First-principles data

Task: estimate the r2SCAN result for tetragonal PaBiO4 [#141].
Answer: Bi 6s orbital occupancy per atom 1.9, DOS-weighted average of E − E_VBM over occupied Bi 6s states -7.98 eV, Bi 6p orbital occupancy per atom 1.2, DOS-weighted average of E − E_VBM over occupied Bi 6p states -4.42 eV, Pa 6d orbital occupancy per atom 1.5 and DOS-weighted average of E − E_VBM over occupied Pa 6d states -4.06 eV

Q: What does r²SCAN+rVV10 give for tetragonal GdCsSe4 [#125]?
A: The DOS-weighted average of E − E_VBM over occupied Se 4p states is -3.05 eV.

Task: estimate the r²SCAN+rVV10 result for rhombohedral Ga3Bi5Cl12 [#167].
Answer: bulk modulus B0 20 GPa

Q: What does r2SCAN give for CaZrO3 [Cmcm]?
A: The ΔEf is -3.54 eV/atom.
Experiment gives CaZrO3 (Pnma) a formation enthalpy of -1765.2 kJ/mol, or -3.6591 eV/atom (298 K).